Simulation summary

Formula & Symmetry & System & Method & Result \\
\hline
orthorhombic CaCl$_{2}$·2H$_{2}$O & No. 60 & hole transport & r2SCAN + SOC & Seebeck coefficient S at T = 900 K and doping concentration 1e+18 cm⁻³ 832 μV K⁻¹; Seebeck coefficient S at T = 900 K and doping concentration 1e+19 cm⁻³ 633 μV K⁻¹; Seebeck coefficient S at T = 900 K and doping concentration 1e+20 cm⁻³ 434 μV K⁻¹; Seebeck coefficient S at T = 900 K and doping concentration 1e+21 cm⁻³ 232 μV K⁻¹ \\
monoclinic KSmPdO$_{3}$ & No. 12 & - & r2SCAN & K phonon band center 139 1/cm; Sm phonon band center 132 1/cm; Pd phonon band center 197 1/cm; O phonon band center 386 1/cm \\
CuAu-ordered GaAlN2 & P-4m2 & at 300 K & r2SCAN & lattice thermal conductivity along the a axis within a single 100 nm grain 55 W/mK; b-axis κ$_{ph}$ within one 100 nm crystallite 55 W/mK; phonon thermal conductivity in the c direction inside one 100 nm grain 29 W/mK \\
monoclinic KSH & No. 11 & - & r2SCAN & high-frequency dielectric constant 2.71; ionic permittivity 3.07; refraction index 1.65; Δn 0.061; optical reflectivity at photon energies below E$_{g}$ 0.060; electronic polarisability 6.01 Å³ per formula unit \\